Simulation summary

Al7Sb5As2 (No. 160), +2% equibiaxial strain in (0001); r2SCAN; hole effective mass (harmonic mean over directions) 0.249 m_e; E(ε) − E(0) 8.720 meV/atom; average in-plane stress (tensile positive) 2.458 GPa
BeCdHgTe3 (Cm); GLLB-SC; hole effective mass (harmonic mean over directions) 0.211 m_e
In3Al4As6Sb (Imm2); PBEsol (remark: doubtful); hole effective mass (harmonic mean over directions) 0.114 m_e
Cu2CdSiS2Te2 (No. 5); LAK; hole effective mass (harmonic mean over directions) 0.344 m_e
C6H3Cl2NO2 (No. 11), at 6 GPa; r2SCAN+D3(BJ) (remark: doubtful); hole effective mass (harmonic mean over directions) 3.248 m_e
LiLa2FeO6 (No. 148), uniaxial [0001] strain of -0.75%; LDA+U (remark: not the ground state); hole effective mass (harmonic mean over directions) 1.285 m_e; largest local spin magnetic moment μ_spin 2.517 μB; E(ε) − E(0) 0.427 meV/atom; uniaxial stress σ (positive in tension) -1.720 GPa
Na4HgP2 (No. 166); PBEsol+D3(BJ); hole effective mass (harmonic mean over directions) 0.731 m_e
Rb2CaCl2I2 (No. 139); r2SCAN; hole effective mass (harmonic mean over directions) 1.364 m_e; Hill shear modulus 8.79 GPa; VRH Young's modulus 22.48 GPa; elastic stiffness constant C11 42.45 GPa; elastic stiffness constant C12 10.29 GPa
CdTiP2O8 (No. 12); PBEsol; hole effective mass (harmonic mean over directions) 2.096 m_e
InAl4As4Sb (No. 160), -1% equibiaxial strain in (0001); PBEsol; hole effective mass (harmonic mean over directions) 0.227 m_e; E(ε) − E(0) 2.201 meV/atom; average in-plane stress (tensile positive) -1.402 GPa
C18H14N2S4 (P21/c), -0.5% biaxial strain in the (100) plane; r2SCAN+D4 (remark: doubtful); hole effective mass (harmonic mean over directions) 4.396 m_e
C6H16B2Cl4N2 (No. 2), (001)-plane biaxial strain: +4.5%, cell clamped out of plane; r2SCAN+D3(BJ) (remark: doubtful); hole effective mass (harmonic mean over directions) 4.287 m_e
Ge3Cl2Br4 (No. 164), +1.2% equibiaxial strain in (0001); LDA (remark: doubtful); hole effective mass (harmonic mean over directions) 1.092 m_e
Ca2AuP (No. 160); WC (remark: doubtful); hole effective mass (harmonic mean over directions) 1.156 m_e
Sr3MgFe2O9 (No. 164), -3% equibiaxial strain in (0001); LAK; hole effective mass (harmonic mean over directions) 1.232 m_e; largest local spin magnetic moment μ_spin 2.566 μB
PbI2, sheet; rSCAN; hole effective mass (harmonic mean over directions) 1.260 m_e